Computed values

compound  symmetry  system  method  remark  result
wurtzite AlN  -  substitutional Co on the Al site, +2 charge state, excluding phonon scattering by free carriers, isotropic average  PBEsol (partly with r2SCAN force constants) + T-matrix and Boltzmann transport  the same calculation in r2SCAN missed its lab check on dopants that give free carriers; the defect's scattering is probably a little low; from a small supercell, whose images affect the defect strongly  lattice thermal conductivity at 300 K (1e17 defects/cm³) 312 W/(m K); lattice thermal conductivity at 300 K (1e18 defects/cm³) 308 W/(m K); lattice thermal conductivity at 300 K (1e19 defects/cm³) 272 W/(m K); lattice thermal conductivity at 300 K (1e20 defects/cm³) 158 W/(m K); lattice thermal conductivity at 300 K (1e21 defects/cm³) 60.9 W/(m K)
amorphous SiO2 slab bearing 4.1 OH per square nanometer of surface  -  band of the antisymmetric N-C stretch of CH2 bonded to C and N (mixed with the skeletal bend at CH2 bonded to two C; 2 modes per cell) at the reacting site after the step O-H* + SiMe3(NC4H8) → O-SiMe2(NC4H8)* + CH4, A_cell = 1.5 nm²  r2SCAN+rVV10  such values missed their lab check in r2SCAN+rVV10; one small patch, and a learned potential made the glass; the product may have lower forms  harmonic wavenumber of the band's lowest mode 1052 cm-1; harmonic wavenumber of the band's highest mode 1062 cm-1
uncoated hexagonal La2O3 (0001)  -  ordered monolayer of the sulfonic acid C4H10O3S (R-SO3H → RSO3* + H*, R = butyl, H* on a surface anion)  optB88-vdW on rev-vdW-DF2 geometries  this kind of calculation missed its lab check; at one density or more, includes a rearrangement of the surface  packing density with the lowest energy per molecule (out of 2.99, 3.74 and 4.99) 2.99 molecules/nm²
non-crystalline Ga-Zn oxide of metal composition Ga:Zn = 2:1  -  O atom (neighbours Zn at 1.87 Å (which has 4 O), Ga at 1.88 Å (5 O), Zn at 1.95 Å (4 O)), melt-quench model no. 8, without defects  LAK ΔSCF on r2SCAN geometries  not checked against measurements; a learned potential made the glass  core-level O 1s binding-energy shift (relative to its element's mean in the defect-free film) -0.76 eV
reaction RuOF4 + HN(CH3)2 → RuO(N(CH3)2)F3 + HF in the gas phase  -  -  ωB97X-D3(BJ)  -  reaction entropy at 298 K and 1 bar -16.1 J/(mol K); zero-point contribution to the reaction enthalpy -7.7 kJ/mol
monoclinic HfO2  -  defect pair of substitutional Nb on the Hf site and substitutional C on the O site, charge +2, spin 1/2, on the O site with 3 Hf at a mean 2.08 Å, about C1 symmetry, nucleus: O with 1 Nb at 1.99 Å and 2 Hf at 2.12 to 2.20 Å, 2.59 Å from the atom with the most spin  r2SCAN on HSE06 geometries  in a test radical the isotropic part was over 25% off the all-electron value  isotropic ¹⁷O hyperfine coupling a -16.8 MHz; axial ¹⁷O hyperfine coupling b (A∥ = a + 2b) -10.4 MHz
the reaction HCHO* → CH2* + O* on Ir(111) precovered with 1.9 (Cp) per nm²  -  1.61 nm² cell  RPBE//rev-vdW-DF2  the layer has a lower arrangement that the search missed; any barrier to entering the layer is left out  energy of the transition state relative to the gas-phase reactant 0.87 eV
diamond cubic Si  No. 227  interstitial Mg atom, charge +1, spin 1/2, about Td symmetry, nucleus: Si with 4 Si at 2.34 to 2.35 Å, 4.84 Å from the atom with the most spin, mean of 4 alike  HSE06  probably depends on the cell's size; sensitive to the k-mesh; the isotropic part lacks core polarization  principal ²⁹Si hyperfine value (smallest in size) -60.3 MHz; principal ²⁹Si hyperfine value (middle in size) -60.3 MHz; principal ²⁹Si hyperfine value (largest in size) -66.8 MHz